{"formula": "hydroxylated α-cristobalite SiO₂(101) (single silanols, 4.9 OH/nm²)", "case": "band of the umbrella of CH3 bonded to N (6 modes per cell) at the reacting site before the step O-Mo(NMe2)3* → O-MoH(NMe2)2* + MeN=CH2 (earlier: Mo(NMe2)4 binds at O-H and loses NMe2 as HNMe2), cell covering 1.6 square nanometres", "xc": "PBEsol", "remark": "such values missed their lab check in r2SCAN+rVV10", "intensity-weighted ⟨ν̃_harm⟩ [cm-1]": 1361}
{"formula": "bare Ir(111)", "case": "band of the rock of CH3 bonded to N (the highest in wavenumber of 3 such; one mode per cell) at the reacting site before the step SiMe3* → SiMe2* + Me* (earlier: SiMe3(NMe2) dissociates at its bond to NMe2), 1.0 nm² cell", "xc": "PBEsol", "remark": "such values missed their lab check in r2SCAN+rVV10", "harmonic normal-mode frequency [cm-1]": 1142}
{"formula": "monoclinic HfO₂", "case": "Si–W defect pair (Si(Hf)–W(Hf)), charge +1, C1 symmetry, local vibrational mode: the highest of 2, mainly a stretch of O-Si", "xc": "RPBE at r²SCAN's lattice", "remark": "its lab check passed, but had no case like this", "mode frequency (harmonic) [cm-1]": 934}
{"formula": "amorphous InGaZnO₄ surface carrying 6.9 × 10¹⁴ OH/cm²", "case": "band of the skeletal bend at SiH2 bonded to N and O (mixed with the skeletal bend at C bonded to three C and N; rock of CH3 bonded to C; one mode per cell) at the reacting site before the step O-SiH2(NHtBu)* + H2O → O-SiH2(OH)* + tBuNH2 (earlier: SiH2(NHtBu)2 binds at O-H and loses NHtBu as tBuNH2), cell covering 1.2 square nanometres", "xc": "rev-vdW-DF2", "remark": "such values missed their lab check in r2SCAN+rVV10; one small patch, and a learned potential made the glass", "harmonic normal-mode frequency [cm-1]": 495}
{"formula": "β-Si₃N₄(101̄0) with surface densities of 4.5 nm⁻² for NH₂ and 4.5 nm⁻² for NH", "case": "band of the bend of NH bonded to two Si (2 modes per cell) at the reacting site before the step N-H* + Hf(NMe2)4 → N-Hf(NMe2)3* + HNMe2, cell covering 1.3 square nanometres", "xc": "r²SCAN+rVV10", "remark": "such values missed their lab check in r2SCAN+rVV10", "intensity-weighted ⟨ν̃_harm⟩ [cm-1]": 1167, "harmonic band position after H → D exchange [cm-1]": 972}
{"formula": "bare InAs(110) surface with no adsorbates", "case": "band of the symmetric C-H stretch of CH3 bonded to Si (3 modes per cell) at the reacting site after the step SiMe3(NMe2) → SiMe3* + NMe2*, cell covering 1.6 square nanometres", "xc": "r²SCAN+rVV10", "remark": "the product may have lower forms", "intensity-weighted ⟨ν̃_harm⟩ [cm-1]": 2987, "anharmonic frequency (Morse estimate) [cm-1]": 2857, "harmonic band position after H → D exchange [cm-1]": 2144}
{"formula": "Si(100)-(2×1):H with one H bonded to each Si of every dimer", "case": "band of the bend of CH bonded to two C (the 3rd highest in wavenumber of 9 such; 2 modes per cell) at the reacting site after the step Si-H* + SiPh(OMe)3 → Si-SiPh(OMe)2* + MeOH, cell covering 1.2 square nanometres", "xc": "rev-vdW-DF2", "remark": "the product may have lower forms", "intensity-weighted ⟨ν̃_harm⟩ [cm-1]": 1161}
{"formula": "corundum (Al₂O₃)", "case": "C–Y defect pair (C(O)–Y(Al)), charge +3, C1 symmetry, local vibrational mode: the 2nd highest of 2, mainly a stretch of O-C", "xc": "PBEsol at r²SCAN's lattice", "remark": "its lab check passed, but had no case like this", "mode frequency (harmonic) [cm-1]": 957}